1. F_i in a melt-quenched a-InGaZnO₄ model, dT/dt = -270 K/ps during the quench, fluoride site at q = -1, bond lengths F–Ga 2.02 Å and F–In 2.32 Å, EF at the CBM, referenced to ½F₂: HSE06 hybrid DFT (remark: a learned potential made the glass; not checked against measurements; one site in one model) formation energy in charge state -1 -3.00 eV
2. α-In2Se3-type monolayer of In2Se3 at the transition state of uniform reversal with its dipole like the polar form's, the polar form is taken with its fourfold metal below and sixfold above, in an applied vertical field D/ε0, positive upward, atoms held fixed: r²SCAN+rVV10 (remark: not checked against measurements) energy at -2 V/nm minus that of the polar form in the same field 42.39 meV per 5-atom cell, energy at -1 V/nm minus that of the polar form in the same field 39.21 meV per 5-atom cell, energy at -0.4 V/nm minus that of the polar form in the same field 37.35 meV per 5-atom cell, energy at 0 V/nm minus that of the polar form in the same field 36.13 meV per 5-atom cell, energy at 0.4 V/nm minus that of the polar form in the same field 34.93 meV per 5-atom cell, energy at 1 V/nm minus that of the polar form in the same field 33.16 meV per 5-atom cell
3. a-SiO₂ (4.1 OH/nm²), etch step (*O)Si(OH)3 + H2O(g) → *OH + Si(OH)4(g) (H2O breaking the last Si-O back bond; once the site has reacted with 2 H2O), reaction site: Si, initial bonds to O: 1.61, 1.61, 1.63 and 1.65 Å, bond broken: 1.63 Å, cell area: 1.45 nm²: RPBE//r²SCAN+rVV10 (remark: r2SCAN+rVV10 missed its lab check on barriers; a better way to the gas may need less; one patch of a glass that a learned potential made; one site of one small amorphous model; the surface is metastable, as it has a lower form) ΔE_overall (maximum of later-state minus earlier-state energy, incl. desorption) 2.04 eV
4. V_O defect in the W(110)–m-HfO₂(010)–W(110) sandwich, in monoclinic HfO₂, 4.2 Å from the outermost electrode layer at interface 1, site with 3 Hf nearest neighbours, areal density 9.4×10¹³ cm⁻²: r2SCAN meta-GGA (remark: one site in one model) electron transfer to the electrode from the defect (QTAIM/Bader), number of electrons 0.00, minimum Hf-Hf distance across the vacant site 3.32 Å
5. HfO₂:Al (Pca2₁, 6.25% cation-site substitution, 1.56% of O sites vacant for charge balance), -2% biaxial strain relative to the polar phase's (111) plane, lowest-energy orientation for this phase, one Hf₃₀Al₂O₆₃ SQS cell: r2SCAN meta-GGA (remark: not checked against measurements; the best-oriented polar phase is strongly distorted) shortest edge length of the pseudo-cubic unit cell 5.010 Å, intermediate pseudocubic lattice constant 5.034 Å, largest pseudocubic lattice parameter 5.227 Å
6. gaseous GaH(OH)2, name: hydridodihydroxogallium: ωB97M-V//ωB97X-D3(BJ) ΔE for cation relaxation from the neutral equilibrium structure -0.82 eV
7. Ni vacancy on Al-terminated D513 Ni2Al3(10-10), bulk-terminated, minimum-surface-energy termination: r2SCAN meta-GGA (remark: not checked against measurements; its lowest form is Al vacancy plus Al on Ni's site) effective energy of formation at 300 °C with respect to the bulk stoichiometric crystal 0.29 eV
8. the product complex of the gas-phase protolysis TaF5 + HI → TaF4I + HF, singlet: ωB97X-D3(BJ) d(Ta–F) for the bond broken by the reaction 2.34 Å, tantalum-fluorine bond order from Mayer analysis for the bond that the reaction breaks 0.26, d(H–I) for the bond broken by the reaction 2.54 Å, hydrogen-iodine bond order from Mayer analysis for the bond that the reaction breaks 0.09, Ta–I distance (bond formed in the reaction) 2.73 Å, Mayer bond order of the Ta–I bond formed in the reaction 0.94
9. gallium zinc oxide (amorphous, 1 Ga per 5 Zn), O atom (neighbours Zn at 1.97 Å (which has 4 O), Zn at 1.98 Å (4 O), Zn at 2.02 Å (4 O), Zn at 2.05 Å (4 O); 2.67 Å from the defect) at interstitial H (charge 0; as H on metal; nearest metals Zn at 1.7 Å, Zn at 1.8 Å, Zn at 3.0 Å, Zn at 3.2 Å and Zn at 3.3 Å): LAK on r²SCAN geometries (remark: a learned potential made the glass; this form is never the stable one in HSE06) ¹⁷O isotropic hyperfine coupling constant -21.1 MHz, principal ¹⁷O hyperfine coupling constant of smallest magnitude -8.2 MHz, ¹⁷O hyperfine coupling Ayy (intermediate-magnitude principal value) -8.3 MHz, ¹⁷O hyperfine coupling Azz (largest-magnitude principal value) -46.9 MHz
10. rutile-type TiO₂ with 1 Ba on the Ti sublattice and 2 F on the O sublattice per 16-formula-unit cell, most stable configuration found, fully relaxed cell, P1 symmetry: DD-PBE0 on r²SCAN+rVV10 geometries (remark: not checked against measurements; the rutile cell is partly reconstructed; the rutile cell can't hold a distortion that may lower it) theoretical band gap Eg 3.39 eV
11. gaseous GeH2Br2, name: dibromogermane: r²SCAN-D4//ωB97X-D3(BJ) (remark: not checked against measurements) IP_ad 9.93 eV, EA_ad 1.40 eV, vertical electron detachment energy of the anion 2.98 eV
12. monoclinic (P21/c) HfO2 with Al on 12.5% of the cation sites and compensating vacancies on 3.12% of the O sites, clamped to the polar phase's (111) plane at 0% biaxial strain, in its own lowest orientation, one quasi-random Hf28Al4O62 cell: r2SCAN meta-GGA (remark: not checked against measurements) orientationally averaged static dielectric constant, clamped cell 21.8, static out-of-plane κ at fixed strain, long axis ≈55° and twofold axis ≈55° from the film normal, normal within its acute angle 18.0, ⟨ε∞⟩ 4.32, smallest principal component of the clamped static dielectric tensor 15.2, middle eigenvalue of the static dielectric tensor at fixed strain 19.9, ε_max^S (static, largest principal value) 30.3
13. reaction MoF₄Cl₂(g) + e⁻ → MoF₃Cl₂⁺(g) + F⁻(g) + e⁻: PBE0-D3(BJ)//ωB97X-D3(BJ) (remark: not checked against measurements) thermodynamic threshold (T = 0 K) 9.45 eV
14. ligand-exchange pathway from SiH₂I₂ + Al(CH₃)₃ to SiHI₂CH₃ + AlH(CH₃)₂ in the gas phase: r²SCAN-D4//ωB97X-D3(BJ) (remark: not checked against measurements) ΔrH(298 K) -11.0 kJ/mol
15. ferroelectric orthorhombic HfO₂, substitutional yttrium impurity at the hafnium site (Y_Hf), net spin moment: 1 μB for charge 0, 0 μB for charge -1: DD-r²SCAN (remark: the same atoms are lower as another defect; from an extrapolated curve; such barriers missed their lab check, and real ones can be far lower) classical activation energy for hole capture at charge -1, from the CC diagram 0.00 eV, nonradiative hole capture barrier in the Marcus approximation, charge state -1 before capture 0.01 eV
16. amorphous mixed oxide of indium, gallium and zinc in the atomic proportions 4:2:3, O atom (neighbours Ga at 1.83 Å (which has 4 O), Ga at 1.97 Å (5 O), In at 2.15 Å (6 O)), undefected host, quenched structure no. 1, broadening width 1 eV, energies corrected to reproduce the experimental peak in ZnO: LAK with a full core hole on r²SCAN geometries (remark: such values missed their lab check; a learned potential made the glass) leading-edge position of the O K-edge XAS at σ_abs = 0.25 Mb 532.35 eV, centre of gravity of the oxygen K-edge X-ray absorption spectrum over 528–548 eV 538.62 eV, oxygen K-edge absorption peak energy (1st of 2 peaks) 534.4 eV, O K-edge XAS peak position (peak 2 of 2) 538.4 eV
17. gaseous W(C6H6)(CO)2, name: (benzene)dicarbonyltungsten: ωB97M-V//ωB97X-D3(BJ) carbon 2p content of the orbital containing the added electron in the relaxed negative ion 41 %, tungsten 5d content of the orbital containing the added electron in the relaxed negative ion 35 %, oxygen 2p content of the orbital containing the added electron in the relaxed negative ion 19 %, fraction of the relaxed anion's excess-electron orbital outside the occupied free-atom shells 4 %, RMS orbital radius of the additional electron in the relaxed negative ion 2.0 Å
18. single Co adatom on one layer of pseudomorphic Au on Ru(0001): transition-state theory on PBEsol with r²SCAN+rVV10's prefactor (remark: not checked against measurements; the added element's arrangement is assumed; only a scale, as the barrier is under 3 kT) jump rate per path along the easiest diffusion direction at 250 °C 2.5e+11 s⁻¹, jump rate per path along the easiest diffusion direction at 400 °C 4.2e+11 s⁻¹
19. isolated neutral Pd–Cs atom pair, lowest-lying state found, measured from the free-atom dissociation limit: scalar-relativistic CCSD(T) (remark: not checked against measurements) pair potential V(r) at r = 2 Å 1.037 eV, pair potential V(r) at r = 2.2 Å -0.711 eV, pair potential V(r) at r = 2.4 Å -1.257 eV
20. POF₃/Rh(111) adsorption system: detailed balance with unit sticking on rev-vdW-DF2 (remark: this method missed its lab check on binding energies; some starts fell apart, so it may be short-lived) log10(k_des/s⁻¹) at 200 °C 12.0, log10(k_des/s⁻¹) at 300 °C 12.8, log10(k_des/s⁻¹) at 400 °C 13.3
21. amorphous mixed oxide of indium, gallium and zinc in the atomic proportions 4:1:1, metal with a share of the trapped electrons at an O vacancy holding one H (charge -1; with two electrons trapped on metals): LAK on r²SCAN geometries (remark: such values missed their lab check, which had only other elements; a learned potential made the glass; most sites may ionize in a larger cell; some sites aren't minima in HSE06; some sites include a lasting rearrangement of the glass; most sites are probably less stable than at charge +1) site-averaged magnitude of C_Q for ¹¹⁵In (13 sites with In in that position) 225 MHz, smallest ¹¹⁵In NMR quadrupolar coupling magnitude C_Q among 13 sites where the atom in question is indium 116 MHz, max. absolute ¹¹⁵In QCC (C_Q, 13 In sites) 353 MHz, variability (1 SD) in the magnitude of the ¹¹⁵In QCC (C_Q) across 13 In-occupied sites 75 MHz, mean magnitude of the ¹¹⁵In quadrupolar coupling constant C_Q over the 3 sites coordinated by 3 O 203 MHz, mean magnitude of the ¹¹⁵In quadrupolar coupling constant C_Q over the 6 sites coordinated by 4 O 267 MHz
22. amorphous Al2O3 with 7.2 OH per nm², reaction O-[C4H12NSi]* + MoCl5 → O-MoCl4* + [C4H12NSi]Cl at a full inhibitor layer of bis(dimethylamino)dimethylsilane (bound by SiMe2(NMe2)2 + H* → SiC4H12N* + C2H7N; 1.8 per nm²), less one molecule per cell,, 1.11 nm² cell, gas at 10 Pa: transition-state theory on HSE06-D3(BJ)//r²SCAN+rVV10 (remark: not checked against measurements; an unconfirmed saddle; one patch of a glass that a learned potential made; other bonds change too; the slab has a lower form; with estimated vibrations) log10(r_net / s⁻¹) per site at 250 °C, competing reactions neglected 4.0, log10(r_net / s⁻¹) per site at 400 °C, competing reactions neglected 4.1, log10(r_net / s⁻¹) per site at 550 °C, competing reactions neglected 4.0
23. MoO₂/Mo(110) adsorption system: rev-vdW-DF2 (remark: this method missed its lab check; some starts fell apart, so it may be short-lived) adsorption energy ΔE_ads (exothermic negative) -6.36 eV, formation energy E_f with respect to solid molybdenum and gaseous H₂O and H₂ -2.09 eV
24. reaction ScCp2Cl* + H* → ScCp2* + HCl* on Al/Sc-terminated Al3Sc(111): optB88-vdW//rev-vdW-DF2 (remark: this method puts whole depositions too far uphill) ΔE_rxn (species adsorbed separately) 1.98 eV
25. gaseous SiMe3(iPr): PBE0-D3(BJ) min. d(Si-C) (central atom–ligand) 1.877 Å, maximum Si-C distance between the central atom and its ligands 1.893 Å, intrinsic atomic orbital (IAO) charge of the central Si atom 1.17 e, central-atom Si charge from Bader charge analysis 2.83 e
26. Al2O3 on In-terminated InP(001), O atom (bonded to 3 Al at 1.74 to 1.91 Å; 1.7 Å into the amorphous Al2O3 from the interface) in a stack: HSE06 ΔSCF (remark: atoms' shifts narrowly missed their lab check; one small model of the interface) core-level shift (CLS) of O 1s from its mean binding energy at interior sites of the amorphous Al₂O₃ -0.97 eV
27. amorphous Si3N4 with 4.3 NH2 and 4.3 NH per nm², reaction [CH3O3S]* + MoO2Cl2 → Cl* + [CH3O3S]MoO2Cl at a full inhibitor layer of methanesulfonic acid (bound by MeSO3H + NH2* → CH3SO3* + NH3; 3.4 per nm²), 1.16 nm² cell: ωB97M-V//r²SCAN+rVV10 (remark: not checked against measurements; from a constrained structure, not a true saddle; its edge-sharing tetrahedra may be unusually reactive; one patch of a glass that a learned potential made; the slab has a lower form) apparent barrier (transition state vs. separated reactants) 1.52 eV, activation energy from the adsorbed state 2.38 eV
28. CF₂/W(110) adsorption system: RPBE//rev-vdW-DF2 (remark: the same calculation in rev-vdW-DF2 missed its lab check; some starts fell apart, so it may be short-lived) formation energy relative to HF(g), CH₄(g) and H₂(g) 2.91 eV
29. Mo((CH3)3CN)2(N(CH3)2)2(NH3) adsorbed on Mo/N-terminated β-Mo2N(001): rev-vdW-DF2 (remark: the program warned about an electronic state) net adsorbate charge (Bader partitioning of the electron density) -1.27 e, Δφ on adsorption at 1.62 nm² per adsorbate -1.47 eV, top harmonic vibrational frequency of the adsorbed species 3507 cm⁻¹
30. Hf₀.₅Zr₀.₅O₂:Gd (Pca2₁, 6.25% cation-site substitution, 1.56% of O sites vacant for charge balance), (111) film under 0% biaxial strain, one quasirandom Hf₁₅Zr₁₅Gd₂O₆₃ supercell, lowest of the unconstrained polarization-reversal paths found, 32 f.u. reversed: GGA-PBEsol (remark: not checked against measurements) ferroelectric switching barrier 37.7 meV per formula unit
31. boron-doped wurtzite AlN (8.33% of cation sites) with dopants filling consecutive basal planes in turn, fully relaxed Al₄₄B₄N₄₈ supercell: DFT-LDA (remark: the same calculation in r2SCAN+rVV10 missed its lab check) k_t² 7.6 %
32. a 2-atom Mo cluster on a free monolayer of MoS2, with one top S in 16 missing, lowest form found, unreacted with the surface: r²SCAN+rVV10 (remark: this method missed its lab check; each separated part has a vacancy of its own; rests on an intact structure that is metastable against reacting with the surface; the flat form isn't level) energy gain per atom on clustering of isolated adatoms (positive if clustering is favorable) -0.05 eV, adatom detachment energy (one atom, final state an isolated adatom) -0.10 eV